First-principles data

Calculations on Li substituting for Ge in Fe2CoGe [F-43m] (1 in 8) with LDA yield a density of states within about 0.4 eV of the Fermi level of 0.800 states/eV per atom, a spin polarisation near the Fermi level of -3.08 %, a net spin moment of the cell of 36.66 μB and a largest spin moment on one atom of 2.520 μB.
Calculations on Sc2CoSiGe [C2/m] with rMS-RPBEl yield a density of states within about 0.4 eV of the Fermi level of 0.613 states/eV per atom.
With r²SCAN+SOC, we obtain for a neutral Pd vacancy in BaMg4Pd [Pmma] (24-atom cell) a density of states within about 0.4 eV of the Fermi level of 0.583 states/eV per atom.
With HSE06, we obtain for substitutional Pt on the Co site (Pt_Co) in A15 V3Co (1/8 substitution) a density of states within about 0.4 eV of the Fermi level of 0.625 states/eV per atom.